Bi$_{2}$Pd (space group No. 225), point defect Va$_{Bi}^{×}$, 24-site supercell, μ_Pd at the Pd-rich limit / optB88-vdW (remark: doubtful) / ΔE$_{f}$ 1.04 eV
3R graphite (C), point defect Cl$_{C}$, 1 in every 64 substituted / r2SCAN+rVV10 (remark: doubtful: the cell's symmetry or starting geometry may have kept it from a lower structure) / unit-cell edge length a 2.464 Å / cell parameter along the c axis 10.18 Å / average bond length at the dopant site (3 nearest neighbors) 1.761 Å / volume change per atom 2.783 %
ordered InTe$_{0.5}$S$_{2.5}$ (space group No. 1) / DFT-r2SCAN (remark: doubtful) / hole eff. mass (directional harmonic avg.) 2.902 m0
BaMgGa3 (space group I-4m2) / PET-OMAD-S (machine-learned potential) / formation energy from the elements -0.40 eV per atom
YB6 (space group Pm-3m), Cd substituting for Y, 1 in 8 / HISS / electronic DOS in a window of about ±0.4 eV centered on the Fermi energy 0.116 states/eV per atom
Ta$_{4}$AlB$_{10}$ (space group No. 191), point defect Nb$_{Ta}$ (site 1 of 2), dopant: Nb, 25% / DFT-PBEsol / electronic DOS in a window of about ±0.4 eV centered on the Fermi energy 0.257 states/eV per atom
TaNbNi$_{2}$Si$_{4}$ (space group No. 99) / DFT-PBEsol / unit-cell edge length a 3.550 Å / cell parameter along the c axis 8.567 Å / theoretical density 7.744 g/cc / average nearest-neighbor distance 2.437 Å / average nearest-neighbor distance around Ta (CN = 12) 2.736 Å
Ag3BiTe4 (space group C2/m), neutral Te vacancy (next to 4 Ag and 2 Bi), 24-atom cell, from the pure elements / PET-OMat-S (machine-learned potential) / ΔE$_{f}$ 0.80 eV